Simulation summary

We ran r²SCAN on Rb3TeO4F (P-43m, no. 215) and found that its per-atom electron population of the occupied Rb(4p) states is 6.0, its occupied Rb 4p band center relative to the valence band maximum is -7.98 eV, its per-atom electron population of the occupied Te(5s) states is 0.7, its occupied Te 5s band center relative to the valence band maximum is -7.50 eV, its per-atom electron population of the occupied Te(5p) states is 1.4 and its occupied Te 5p band center relative to the valence band maximum is -3.52 eV.
We ran r²SCAN on Ca2Cu4AuAs3 (P-4m2) and found that its calculated density is 7.10 g/cc.
When Sr2Pd15Au2 (R-3m) is calculated with r²SCAN, the ρ × λ (worst axis) is 19.2 ×10⁻¹⁶ Ω m².
We ran r²SCAN on VY3B7 (Cmcm, no. 63) and found that its ρ × λ (worst axis) is 46.3 ×10⁻¹⁶ Ω m² and its spin polarization of the current is 5 %.
When C4H7LiO6 (P21/c, no. 14) is calculated with r2SCAN+rVV10, the mean Bader atomic volume of lithium is 3.2 Å^3, the mean Bader atomic volume of hydrogen is 2.9 Å^3, the mean Bader atomic volume of carbon is 7.7 Å^3 and the mean Bader atomic volume of oxygen is 16.9 Å^3.
We ran r²SCAN on Al5Y4Sr (P4/mmm, no. 123) and found that its color coordinate L* is 82, its a* is -1, its b* (CIELAB color) is 1 and its C*ab is 1.
We ran r²SCAN on Cu2YS3 (C2/m, no. 12) and found that its reflectivity at 450 nm is 24 %, its reflectivity at 550 nm is 23 %, its reflectivity at 633 nm is 17 % and its reflectivity at 650 nm is 16 %.
We ran HSE06 on VNa2F5 (C2/c, no. 15) and found that its theoretical minimum vertical gap between the valence and conduction bands is 3.79 eV.
We ran r²SCAN on AgNi3Ca2Sb4 (P-4m2, no. 115) and found that its width of the hyperbolic frequency range is 0.00 eV and its interband ε2 averaged over 800–2500 nm is 32.
We ran r2SCAN+rVV10 on TaIn2F8 (P-1, no. 2) and found that its imaginary dielectric function ε2 (interband only) at 0.5 eV is 0.00, its imaginary dielectric function ε2 (interband only) at 0.75 eV is 0.00, its imaginary dielectric function ε2 (interband only) at 1 eV is 0.08, its imaginary dielectric function ε2 (interband only) at 1.25 eV is 0.87, its imaginary dielectric function ε2 (interband only) at 1.5 eV is 0.83 and its imaginary dielectric function ε2 (interband only) at 2 eV is 0.36.
When Ga3Au4MnCa2 (P-4m2, no. 115) is calculated with r²SCAN, the Ca-3d N(EF) per eV per Ca atom is 0.40, the Mn-3d N(EF) per eV per Mn atom is 0.32, the Au-5d N(EF) per eV per Au atom is 0.095, the Ga-4s N(EF) per eV per Ga atom is 0.053 and the Ga-4p N(EF) per eV per Ga atom is 0.59.
We ran r²SCAN on MnNi2PdPt (P21/m) and found that its magnetization is 1.08 T and its spin polarization of the density of states at the Fermi level is -60 %.
We ran r2SCAN+rVV10 on C14H32B2MnO18 (P-1, no. 2) and found that its energy separation to the next valence band of the same spin is 0.30 eV and its depth of the opposite-spin valence-band top below the VBM is 1.80 eV.
We ran r²SCAN on BiSr2Rb3O6 (C2/m, no. 12) and found that its first-neighbor distance r(Bi–O) is 2.17 Å, its first-neighbor distance r(Sr–O) is 2.54 Å and its first-neighbor distance r(Rb–O) is 2.84 Å.
We ran r²SCAN on EuK2IO6 (Fm-3m, no. 225) and found that its E_f is -1.70 eV/atom.
We ran r2SCAN+U on In2NpCl6 (P42/mnm) and found that its Np-projected spin moment magnitude from a calculation with spin-orbit coupling is 2.75 Bohr magnetons.
When NaSbP2S6 (P21/c, no. 14) is calculated with r²SCAN, the mean Bader atomic volume of sodium is 10.3 Å^3, the mean Bader atomic volume of antimony is 21.4 Å^3, the mean Bader atomic volume of phosphorus is 10.9 Å^3 and the mean Bader atomic volume of sulfur is 29.7 Å^3.
We ran r2SCAN+rVV10 on CdCs4Sb2 (R-3m, no. 166) and found that its per-atom electron population of the occupied Sb(5p) states is 4.6 and its occupied Sb 5p band center relative to the valence band maximum is -0.69 eV.
We ran r2SCAN+rVV10 on Cr2MnGeTe6 (R3, no. 146) and found that its first-neighbor distance r(Cr–Te) is 2.72 Å, its first-neighbor distance r(Mn–Te) is 2.73 Å and its first-neighbor distance r(Ge–Te) is 2.81 Å.
We ran r²SCAN on Ni4YbCaGe2 (P-6m2, no. 187) and found that its per-atom electron population of the occupied Ge(4s) states is 1.4, its centroid of the occupied Ge 4s PDOS (EF = 0) is -9.57 eV, its per-atom electron population of the occupied Ge(4p) states is 3.4 and its centroid of the occupied Ge 4p PDOS (EF = 0) is -3.64 eV.
We ran r²SCAN on MoZnCa2N4 (Pmn21, no. 31) and found that its effective hole mass parallel to b is 3.0 mₑ, its hole effective mass along c is 5.8 mₑ and its effective hole mass parallel to a is 5.9 mₑ.
We ran r²SCAN on Rh4La2Li2B (I4/mmm, no. 139) and found that its optical absorption per unit volume of a small spherical particle in water between 400 and 700 nm is 12 μm²/μm³ and its optical absorption per unit volume of a small spherical particle in water between 700 and 1350 nm is 5.3 μm²/μm³.
We ran r²SCAN on MnVTi (Amm2, no. 38) and found that its ⟨q_Bader⟩(Ti) is 1.16 e, its ⟨q_Bader⟩(V) is -0.19 e and its ⟨q_Bader⟩(Mn) is -0.98 e.
We ran r²SCAN on GaAu2Mg4 (R-3m, no. 166) and found that its Au-5d N(EF) per eV per Au atom is 0.044, its Ga-4s N(EF) per eV per Ga atom is 0.12 and its Ga-4p N(EF) per eV per Ga atom is 0.49.